Simulation summary

crystal	system	theory	remark	result
bare β-Si3N4(0001)	reaction SiH3* → SiH2* + H* (further dissociation; following SiH3(NiPr2) → SiH3* + NiPr2*; the grafted Si is bonded to one N of the surface), 1.50 nm² cell	transition-state theory on rev-vdW-DF2//r2SCAN+rVV10	not checked against measurements	log10 of the barrier-crossing rate constant (k in s⁻¹) at 100 °C 7.3; log10 of the barrier-crossing rate constant (k in s⁻¹) at 200 °C 8.3; log10 of the barrier-crossing rate constant (k in s⁻¹) at 300 °C 8.9; log10 of the barrier-crossing rate constant (k in s⁻¹) at 400 °C 9.4
clean Si(001)-2×1	reaction B(CH3)3(g) → B(CH3)2* + CH3* (dissociative adsorption; the two halves go to the two atoms of one dimer) at whichever two nearby dimer atoms give the lowest path (bare Si and bare Si), 2.36 nm² cell	transition-state theory on r2SCAN+rVV10	this method missed its lab check on barriers	decadic logarithm of the unimolecular rate constant (s⁻¹) for reaction of the adsorbed complex at 800 °C 11.2; decadic logarithm of the unimolecular rate constant (s⁻¹) for reaction of the adsorbed complex at 1000 °C 11.3
hydroxylated α-cristobalite SiO$_{2}$(101) (single silanols, 4.9 OH/nm²)	reaction O-SiH3* + iPrOH → O-SiH2(OiPr)* + H2 (co-reactant's ligand exchange; following O-H* + SiH3(NiPr2) → O-SiH3* + HNiPr2; the grafted Si is bonded to one O of the surface), 1.63 nm² cell	transition-state theory on rev-vdW-DF2//r2SCAN+rVV10	r2SCAN+rVV10 missed its lab check on barriers; a higher saddle may lie on the way	decadic logarithm of the unimolecular rate constant (s⁻¹) for reaction of the adsorbed complex at 300 °C 1.0; decadic logarithm of the unimolecular rate constant (s⁻¹) for reaction of the adsorbed complex at 400 °C 2.5
Ge(111), with one H on each top Ge atom	etch step (*Ge)GeBr3 + HF(g) + H2O(g) → *GeH + GeBr3F(g) + H2O(g) (HF breaking the last Ge-Ge back bond, with H2O as the proton's relay), 1.25 nm² cell	transition-state theory on HSE06-D3(BJ)//r2SCAN+rVV10	r2SCAN+rVV10 missed its lab check on barriers; a lower path may exist	decadic logarithm of the barrier-crossing rate constant in s⁻¹ from the adsorbed state at 25 °C -34.9; decadic logarithm of the barrier-crossing rate constant in s⁻¹ from the adsorbed state at 250 °C -15.1; decadic logarithm of the barrier-crossing rate constant in s⁻¹ from the adsorbed state at 600 °C -4.5
clean Si(001)-(2×1) apart from the reaction site	reaction SiH2Cl* → SiHCl* + H* (decomposition of an adsorbed fragment; the group's H moves to a surface Si atom that is three or more bonds from its site, and its Si atom bonds to a surface Si atom that is two bonds from its site) at the two atoms of one dimer (Ge-SiH2Cl and Ge-Cl), 2.36 nm² cell	transition-state theory on RPBE//r2SCAN+rVV10	r2SCAN+rVV10 missed its lab check on barriers; a lower path may exist; may be too high, as neighbouring dimers tilt alike at a saddle; other bonds change too; the reference surface relaxed to a lower form	log10(k/s⁻¹) at 400 °C 1.3; log10(k/s⁻¹) at 600 °C 3.9; log10(k/s⁻¹) at 800 °C 5.5; log10(k/s⁻¹) at 1000 °C 6.6